{"compound": "orthorhombic Sc3In2AlN6", "space_group": "Pmm2", "method": "BEEF-vdW", "theoretical largest energy gap near the Fermi level [eV]": 1.353, "theoretical occupied-unoccupied gap [eV]": 1.353}
{"compound": "monoclinic Ga3Al2P2As3", "space_group": "Cm", "system": "Pb at the Al position (site 2 of 2), on 1 of 6 sublattice sites", "method": "HSE06", "remark": "doubtful: it includes the strain energy of another functional's geometry", "substitution energy E_sub [eV]": 2.73}
{"compound": "rhombohedral Mg2RuFeO6", "space_group": "R3", "system": "neutral Ru-on-Fe antisite defect, 40 atoms per supercell", "method": "HSE06", "remark": "doubtful", "theoretical largest energy gap near the Fermi level [eV]": 0.790, "theoretical occupied-unoccupied gap [eV]": 0.790, "total spin moment per cell [μB]": 4, "maximum local spin moment [μB]": 4.135}
{"compound": "orthorhombic Nb5W", "space_group": "Cmmm", "system": "neutral vacancy on the Nb sublattice (next to 12 Nb and 2 W), 24 atoms per supercell", "method": "PBEsol", "average DOS within approximately ±0.4 eV of the Fermi level [states/eV per atom]": 1.171}